DFT results

Crystal; Space group; Method; Result
CaMn2O5; Pmmn, orthorhombic; hybrid DFT (HSE06); "calculated direct gap Eg,dir 2.483 eV; largest on-site spin moment 2.788 Bohr magnetons"
K2PtSb2; Cmcm; DFT (r2SCAN); volume per atom 32.9 Å3/atom